When the Ru3B(110) surface (space group Cmcm) (8.0 Å film) is calculated with r2SCAN+D3(BJ)-ATM+SOC, the density of states within about 0.2 eV of the Fermi level is 1.037 states/eV per atom.
We ran DFT-PBEsol on the InAlAsSb(100) surface (space group Pmmn) (7.5 Å film) (remark: doubtful) and found that its density of states within about 0.2 eV of the Fermi level is 0.457 states/eV per atom.
We ran r2SCAN+D3(BJ) on a freestanding sheet of TaW2S3Se3 (space group Cm) (3 layers) and found that its density of states within about 0.2 eV of the Fermi level is 0.314 states/eV per atom.
We ran DFT-PBEsol on Pt5Al (space group P4/mmm) and found that its density of states within about 0.2 eV of the Fermi level is 1.132 states/eV per atom.
When the ditantalum nitride(11-20) surface (space group P-31m) (7.9 Å film) is calculated with N12, the density of states within about 0.2 eV of the Fermi level is 0.573 states/eV per atom.
We ran DFT-PBEsol on the Sc3CAs(100) surface (space group Cmcm) (3.5 Å film) and found that its density of states within about 0.2 eV of the Fermi level is 1.230 states/eV per atom.
When Au4Cu (space group I4/mmm) is calculated with r2SCAN+D4, the density of states within about 0.2 eV of the Fermi level is 0.261 states/eV per atom.
When the MgYNi2Si2(10-10) surface (space group P-3m1) (13.9 Å film) is calculated with hybrid DFT (HSE06), the density of states within about 0.2 eV of the Fermi level is 0.417 states/eV per atom.
When the RuPd5GeSi2(110) surface (space group Amm2) (6.9 Å film) is calculated with r2SCAN+SOC, the density of states within about 0.2 eV of the Fermi level is 0.461 states/eV per atom.
We ran DFT-PBEsol on the (001) surface of PtNi2 (space group I41/amd) (11.0 Å film) and found that its density of states within about 0.2 eV of the Fermi level is 1.509 states/eV per atom, its spin polarisation near the Fermi level is -62.58 % and its largest spin moment on one atom is 0.799 μB.
We ran DFT (r2SCAN) on the (001) surface of Mg3ZnIn (space group C2/m) (9.3 Å film) and found that its density of states within about 0.2 eV of the Fermi level is 0.378 states/eV per atom.
When a (110)-oriented slab of ordered PdIn0.5Al0.5 (about 9 Å thick, with Hf for the outermost Al) is calculated with WC, the density of states within about 0.2 eV of the Fermi level is 0.589 states/eV per atom.
When TaPt2 (space group Cmcm) is calculated with DFT-PBEsol, the density of states within about 0.2 eV of the Fermi level is 0.440 states/eV per atom.
When the Hf2RhZn(110) surface (space group P4/mmm) (9.3 Å film) is calculated with hybrid DFT (HSE06), the density of states within about 0.2 eV of the Fermi level is 0.518 states/eV per atom.
We ran DFT (r2SCAN) on ordered Hf0.5Zr1.5Au (space group P4mm) and found that its density of states within about 0.2 eV of the Fermi level is 0.403 states/eV per atom.
When the CoPt2(100) surface (space group I4/mmm) (4.0 Å film) is calculated with DFT-PBEsol, the density of states within about 0.2 eV of the Fermi level is 1.390 states/eV per atom, the spin polarisation near the Fermi level is -53.20 % and the largest spin moment on one atom is 2.074 μB.
When the (100) surface of Fe3Pt (space group I4/mmm) (7.3 Å film) is calculated with HISS (remark: doubtful: the run may have ended in a false, metastable or unconverged electronic or spin state), the density of states within about 0.2 eV of the Fermi level is 0.267 states/eV per atom, the spin polarisation near the Fermi level is -7.79 % and the largest spin moment on one atom is 3.457 μB.
We ran DFT-PBEsol on a (110)-oriented surface of gadolinium chromate(V) (space group I4_1/amd) (10.1 Å film) (remark: doubtful: the average over energy may be far from the value at the Fermi level itself, and can even change the other way) and found that its density of states within about 0.2 eV of the Fermi level is 0.599 states/eV per atom.
When a (110)-oriented slab of Ba2ZnIn (about 14 Å thick, with Ca for the outermost Ba) is calculated with DFT-PBEsol, the density of states within about 0.2 eV of the Fermi level is 0.792 states/eV per atom.
When the (110) surface of Ca5AuZn4 (space group P4/mmm) (10.2 Å film) is calculated with hybrid DFT (HSE06), the density of states within about 0.2 eV of the Fermi level is 0.670 states/eV per atom.
When MgYAl (space group P-62m) is calculated with DFT-PBEsol, the density of states within about 0.2 eV of the Fermi level is 0.272 states/eV per atom.
When a (100) film of LaCoNiP2 (about 8 Å thick, with Y for the outermost La) is calculated with DFT (r2SCAN), the density of states within about 0.2 eV of the Fermi level is 0.594 states/eV per atom.
When the FrAgF5(100) surface (space group C2/m) (8.9 Å film) is calculated with DFT-PBEsol, the density of states within about 0.2 eV of the Fermi level is 0.080 states/eV per atom.
When the ScPtAg(100) surface (space group P4/nmm) (8.7 Å film) is calculated with DFT-PBEsol (remark: doubtful), the density of states within about 0.2 eV of the Fermi level is 0.519 states/eV per atom.
When the (110) surface of Gd2AgZn (space group P4/mmm) (10.1 Å film) is calculated with PBEsol+U+SOC, the density of states within about 0.2 eV of the Fermi level is 0.933 states/eV per atom, the largest spin moment on one atom is 7.042 μB and the largest orbital moment on one atom, in size is 0.010 μB.
When Ga3Al2N3P2 (space group R3m) is calculated with DFT-PBEsol, the density of states within about 0.2 eV of the Fermi level is 0.086 states/eV per atom.
We ran HISS on a (11-20)-oriented slab of CaNbB4 (about 8 Å thick, with Ba for the outermost Ca) and found that its density of states within about 0.2 eV of the Fermi level is 0.284 states/eV per atom.
When the CrRh2Co(100) surface (space group I4/mmm) (3.7 Å film) is calculated with DFT-PBEsol (remark: doubtful), the density of states within about 0.2 eV of the Fermi level is 1.452 states/eV per atom, the spin polarisation near the Fermi level is 55.53 % and the largest spin moment on one atom is 2.754 μB.
When Ti8Si (space group I4/mmm) is calculated with DFT (r2SCAN), the density of states within about 0.2 eV of the Fermi level is 1.163 states/eV per atom.
When the HfNb2Si2(100) surface (space group P4/mbm) (13.6 Å film) is calculated with hybrid DFT (HSE06), the density of states within about 0.2 eV of the Fermi level is 0.464 states/eV per atom.
When the CaRuB(101) surface (space group P4/nmm) (10.6 Å film) is calculated with hybrid DFT (HSE06), the density of states within about 0.2 eV of the Fermi level is 0.344 states/eV per atom.
When the (001) surface of UWC2 (space group Pnma) (5.5 Å film) is calculated with LDA+SOC, the density of states within about 0.2 eV of the Fermi level is 1.520 states/eV per atom.